Calculated properties

clean Pt(111), reaction Hf(NMe2)4 → C8H23HfN4* + H* (by C-H scission; Hf(NMe2)4 = tetrakis(dimethylamido)hafnium) at a full inhibitor layer of butylphosphonic acid (bound by BuPO3H2 → PC4H10O3* + ½ H2; 4.8 per nm²), less one molecule per cell,, at a gas pressure of 10 Pa, in a 1.67 nm² simulation cell by transition-state theory on rev-vdW-DF2//r²SCAN+rVV10 (remark: not checked against measurements; the reference layer relaxed to a lower form; with estimated vibrations) => lg(k/s⁻¹) for the reaction starting from the adsorbed state, 250 °C -9.8
a-HfO2 slab with 6.7 surface OH per nm², reaction O-[C2H6ClSi]* + HfCl4 → O-HfCl3* + [C2H6ClSi]Cl at a full inhibitor layer of dichlorodimethylsilane (bound by SiMe2Cl2 + H* → SiC2H6Cl* + HCl; 3.3 per nm²), less one molecule per cell,, at a gas pressure of 10 Pa, in a 1.19 nm² simulation cell by transition-state theory on HSE06-D3(BJ)//r²SCAN+rVV10 (remark: not checked against measurements; an unconfirmed saddle; one patch of a glass that a learned potential made; with estimated vibrations) => lg(k/s⁻¹) for the reaction starting from the adsorbed state, 250 °C -5.5
bare W(110), reaction Hf(MeCp)2Me(OMe) → Hf(MeCp)2(OMe)* + Me* (Hf(MeCp)2Me(OMe) = methoxo(methyl)bis(methylcyclopentadienyl)hafnium) at a full inhibitor layer of butanethiol (bound by BuSH → C4H9S* + ½ H2; 6.1 per nm²), 1.48 nm² cell, gas at 10 Pa by transition-state theory on rev-vdW-DF2//r²SCAN+rVV10 (remark: not checked against measurements; from a constrained structure, not a true saddle; with estimated vibrations) => lg(k/s⁻¹) for the reaction starting from the adsorbed state, 250 °C -64.5
Si(100)-(2×1), with one H on each dimer atom, reaction Ru(acac)2(CO)2 → RuC12H14O6* (in which the surface's Si-Si bond parts; Ru(acac)2(CO)2 = bis(acetylacetonato)dicarbonylruthenium), 2.36 nm² cell, gas at 10 Pa by transition-state theory on rev-vdW-DF2//r²SCAN+rVV10 (remark: this method missed its lab check on sticking probabilities; with estimated vibrations) => lg(k/s⁻¹) for the reaction starting from the adsorbed state, 250 °C -7.5
clean Mo(110), reaction [C4H9S]* + Ta(NtBu)(NMe2)3 → NMe2* + [C4H9S]Ta(NtBu)(NMe2)2 (Ta(NtBu)(NMe2)3 = (tert-butylimido)tris(dimethylamido)tantalum) at a full inhibitor layer of butanethiol (bound by BuSH → C4H9S* + ½ H2; 5.9 per nm²), less one molecule per cell,, at a gas pressure of 10 Pa, in a 1.54 nm² simulation cell by transition-state theory on optB88-vdW//r²SCAN+rVV10 (remark: not checked against measurements; a structure isn't fully relaxed; a surface atom is drawn up, over an unknown barrier; from a constrained structure, not a true saddle; its electronic state is in doubt; with estimated vibrations) => lg(k/s⁻¹) for the reaction starting from the adsorbed state, 250 °C -50.6
bare Ru(0001), reaction Hf(NMe2)4 → Hf(NMe2)3* + NMe2* (Hf(NMe2)4 = tetrakis(dimethylamido)hafnium) at a full inhibitor layer of CF3C2H4SH (bound by CF3C2H4SH → C3H4SF3* + ½ H2; 5.7 per nm²), less one molecule per cell,, 1.57 nm² cell, gas at 10 Pa by transition-state theory on rev-vdW-DF2//r²SCAN+rVV10 (remark: not checked against measurements; a surface atom is drawn up, over an unknown barrier; from a constrained structure, not a true saddle; the reference layer relaxed to a lower form; with estimated vibrations) => lg(k/s⁻¹) for the reaction starting from the adsorbed state, 250 °C -55.1
a-SiO2 in the dried state (surface concentration of free OH: 1.4/nm²) with Si sites that are strained and exposed, reaction [C4H9S]* + Ru(EtCp)2 → EtCp* + [C4H9S]Ru(EtCp) (Ru(EtCp)2 = bis(ethylcyclopentadienyl)ruthenium) at a full inhibitor layer of butanethiol (bound by BuSH → C4H9S* + H*; 0.7 per nm²), at a gas pressure of 10 Pa, in a 1.45 nm² simulation cell by transition-state theory on optB88-vdW//r²SCAN+rVV10 (remark: not checked against measurements; from a constrained structure, not a true saddle; one patch of a glass that a learned potential made; the slab has a lower form; with estimated vibrations) => lg(k/s⁻¹) for the reaction starting from the adsorbed state, 250 °C -17.3
bare Ge(100) slab with buckled Ge–Ge dimers in p(2×2) periodicity, reaction Si3H8 → Si2H5* + SiH3*, at a gas pressure of 10 Pa, in a 1.28 nm² simulation cell by transition-state theory on rev-vdW-DF2//r²SCAN+rVV10 (remark: this method missed its lab check on sticking probabilities; a lower path may exist; with estimated vibrations) => lg(k/s⁻¹) for the reaction starting from the adsorbed state, 250 °C 5.1